AlCl3 adsorbed on Al-terminated γ-TiAl(110) precovered with 4.4 N(CH3)2 per nm², 1.37 nm² of surface per periodic cell / rev-vdW-DF2 (remark: the surface itself rearranges; the layer rearranges into a higher form than its reference, and a lower one may exist) / shortest Cl-Al distance (adsorbate Cl, surface Al) 2.78 Å / longest aluminum-chlorine bond length in the adsorbate 2.18 Å
otherwise H-saturated Ge(001)(2×1), reaction Ga(C2H5)2* → GaH(C2H5)* + C2H4(g) (β-hydride elimination; the group's β H atom goes to the Ga atom that bore the alkyl) at the two atoms of one dimer (Ge-Ga(C2H5)2 and Ge-H), cell cross-section 2.56 nm² parallel to the surface / RPBE//r²SCAN+rVV10 (remark: not checked against measurements) / energy change of reaction, final state = separated products 0.91 eV / surface reaction energy excluding product desorption 0.97 eV / product desorption energy -0.06 eV
Al(C₂H₅)₃ adsorbed on the C₂H₅-precovered (3.9 nm⁻²), Al/Ir-terminated IrAl(110) surface, 1.02 nm² of surface per periodic cell / rev-vdW-DF2 (remark: an adsorbed state may be short-lived; it may split as it lands) / Bader charge on the adsorbate (net) 0.07 e / change in surface work function after adsorption 0.30 eV / harmonic ν_max of the adsorbate 2983 cm^-1
amorphous GaZnO_x (Ga/Zn = 5/1), Ga atom (bonded to 4 O; 3.93 Å from the defect) at interstitial H (charge -1; as a hydroxyl; nearest metals Ga at 2.4 Å, Ga at 2.5 Å, Ga at 2.5 Å, Ga at 2.7 Å and Ga at 2.9 Å) / r²SCAN (remark: such values missed their lab check; a learned potential made the glass; metals trap two of the electrons; includes a lasting rearrangement of the glass) / nuclear quadrupole coupling constant C_Q of ⁷¹Ga -10.4 MHz / EFG asymmetry parameter η 0.65
wurtzite aluminum nitride (P6₃mc, no. 186), N-site S complexed with Al-site B (S_N–B_Al), charge 0, spin 1/2, about Cs symmetry, nucleus: Al with 4 N at 1.87 to 1.93 Å, 3.09 Å from the atom with the most spin, mean of 2 alike / DD-PBE0 on HSE06 geometries (remark: this charge is never the stable one; the isotropic part lacks core polarization) / ²⁷Al Fermi contact coupling A_iso 16.4 MHz / ²⁷Al anisotropic hyperfine constant b (A∥ = a + 2b) 1.25 MHz
cubic yttrium oxide, Y-site Si (Si_Y), Y site type: 6 × O at mean 2.28 Å, spin polarization 0 μB at q = -1 and 1 μB at q = -2, metastable minimum used for q = -2 / DD-r²SCAN (remark: it has rearranged away from the named sites; such values missed their lab check) / Franck–Condon relaxation energy in charge state -1 after a vertical transition from charge state -2 1.34 eV / Huang–Rhys S of the final charge state -1 after a vertical transition at the geometry of charge state -2 36 / ħΩ (charge -1, -1/-2 configuration coordinate) 33 meV / ħΩ (charge -2, -1/-2 configuration coordinate) 32 meV
zinc blende ZnS, missing S atom complexed with a missing S atom (v_S–v_S), charge state -2 / r²SCAN (remark: the vacancy's electrons may be shared out unevenly) / average partial charge from Bader analysis of 2 zinc atoms 3.6 Å away from the defect center 0.58 e / QTAIM charge of a single Zn atom 4.0 Å away from the defect centre 0.93 e / average partial charge from Bader analysis of 2 sulfur atoms 4.1 Å away from the defect center -0.94 e / QTAIM charge of a single S atom 4.2 Å away from the defect centre -0.94 e / average partial charge from Bader analysis of 4 sulfur atoms 4.9 Å away from the defect center -0.95 e / average partial charge from Bader analysis of 2 sulfur atoms 5.0 Å away from the defect center -0.95 e
gas-phase reaction of IrCl₃ with CH₄ giving the oxidative-addition product IrH(CH₃)Cl₃ / r²SCAN-D4//ωB97X-D3(BJ) (remark: the same calculation in ωB97M-V missed its lab check on transition metals' reaction enthalpies; a species has a lower, rearranged form; strong spin-orbit coupling is left out) / enthalpy change of the reaction at 298 K -2.1 kJ/mol
6-atom Ni cluster on CH₃-terminated Si(111), with one CH₃ per top-layer Si atom, energetically best arrangement flat on the substrate / r²SCAN+rVV10 (remark: may include a change of the surface itself; an atom lies within the surface; the lowest form lies wholly beneath the top layer; the flat form isn't level) / closest contact with a surface Si atom 2.20 Å / total Bader charge of the cluster -2.17 e / cluster adhesion energy referenced to the unrelaxed gas-phase cluster in its supported shape (positive means bound) 19.05 eV
SiHCl₃* → SiCl₃* + H* on Rh(100) / harmonic transition-state theory on rev-vdW-DF2 (remark: this method missed its lab check on barriers; it probably has a faster way to split; the saddle is mainly another motion than the bond's breaking) / base-10 logarithm of the forward reaction rate constant in s⁻¹ at 200 °C 10.8 / base-10 logarithm of the forward reaction rate constant in s⁻¹ at 300 °C 11.0 / base-10 logarithm of the forward reaction rate constant in s⁻¹ at 400 °C 11.2 / log10 of the backward rate constant in site⁻¹ s⁻¹ at 300 °C and unit coverages -5.8 / log10 γ at 300 °C, γ = reaction probability per gas-surface collision -0.2
polar o-HfO₂ with 6.25% of the cations replaced by Lu and 1.56% of the O sites left vacant as compensation, (111) film, -2% biaxial strain, Hf₃₀Lu₂O₆₃ SQS cell, homogeneous polarization switching via the tetragonal phase / DFT-LDA (remark: not checked against measurements) / activation barrier for ferroelectric switching 49.7 meV per formula unit / ΔE between final and initial polarization states, E_final − E_initial, with dopants kept on their original sites 11.0 meV per formula unit / switched charge density along c divided by two (Ps) 55.2 μC/cm²
Mg substituting for Si at the (113) twin boundary in C54 TiSi₂, solute loading 1.4 atoms nm⁻², a the shortest axis, c the longest / GGA-PBEsol (remark: not checked against measurements) / segregation energy from the same sort of site in bulk TiSi₂ (negative if bound) at the most stable site -1.57 eV